First-principles data

Task: estimate the r²SCAN result for Zn<sub>3</sub>InSi (Pm).
Answer: volume 18.1 Å³/atom